DFT results

Formula & Space group & System & Functional & Remark & Result \\
\hline
Ta3Mn3Sb2 & Pmm2 & -2.4% biaxial strain in the (010) plane & PBE & - & density of electronic states g(E) within roughly 0.2 eV on either side of the Fermi level 0.648 states/eV per atom; DOS spin polarization near E$_{F}$ 28.01 %; maximum spin magnetic moment on a single atom 2.256 μB; strain energy 21.09 meV atom⁻¹; mean in-plane stress (negative in compression) -8.834 GPa \\
Pt-Co-Al compound Pt$_{3}$Co$_{2}$Al$_{5}$ & C2/m, no. 12 & - & PBE & - & density of electronic states g(E) within roughly 0.2 eV on either side of the Fermi level 0.429 states/eV per atom \\
GaGeOSc & R-3m, no. 166 & fixed ScAlGeO cell & r2SCAN & - & density of electronic states g(E) within roughly 0.2 eV on either side of the Fermi level 0.098 states/eV per atom \\
Ti-Nb-Mo compound Ti$_{2}$Nb$_{3}$Mo$_{3}$ & Pmm2, no. 25 & (010) biaxial strain, ε$_{∥}$ = +2.4%, ε$_{⊥}$ = 0 & r2SCAN & - & density of electronic states g(E) within roughly 0.2 eV on either side of the Fermi level 1.258 states/eV per atom; strain energy 21.59 meV atom⁻¹; mean in-plane stress (negative in compression) 8.700 GPa \\
TiOsP (titanium osmium phosphide) & P-62m, no. 189 & -2% (10-10) biaxial strain & PBEsol & doubtful: the average over energy may be far from the value at the Fermi level itself, and can even change the other way & density of electronic states g(E) within roughly 0.2 eV on either side of the Fermi level 0.705 states/eV per atom \\
CGe$_{3}$ & P6$_{3}$mc, no. 186 & - & optB88-vdW & - & density of electronic states g(E) within roughly 0.2 eV on either side of the Fermi level 0.179 states/eV per atom \\
Ti-V-Mn-Fe compound TiVMnFe & P4mm, no. 99 & at a pressure of 5 GPa & WC & doubtful: the average over energy may be far from the value at the Fermi level itself, and can even change the other way & density of electronic states g(E) within roughly 0.2 eV on either side of the Fermi level 0.281 states/eV per atom \\
Heusler TiCo2Sn & Fm-3m & at 3 GPa & LAK & doubtful & density of electronic states g(E) within roughly 0.2 eV on either side of the Fermi level 0.185 states/eV per atom \\
AuSb$_{3}$ (gold antimonide) & P4/mmm, no. 123 & fixed AuBi$_{3}$ cell & PBEsol & doubtful & density of electronic states g(E) within roughly 0.2 eV on either side of the Fermi level 0.524 states/eV per atom; mean Fermi velocity ⟨v$_{F}$⟩ 9.627 10⁵ m/s \\
Ba$_{2}$TiVS$_{6}$ (barium titanium vanadium sulfide) & P-3m1, no. 164 & +0.75% strain applied along the [11-20] axis & PBEsol & doubtful & density of electronic states g(E) within roughly 0.2 eV on either side of the Fermi level 0.336 states/eV per atom \\
alpha-Sn & Fd-3m & - & PW91 & - & density of electronic states g(E) within roughly 0.2 eV on either side of the Fermi level 0.065 states/eV per atom \\
AsCdPZn$_{2}$ & P4mm, no. 99 & fixed PbZn$_{2}$PAs cell & PBEsol & - & density of electronic states g(E) within roughly 0.2 eV on either side of the Fermi level 0.266 states/eV per atom \\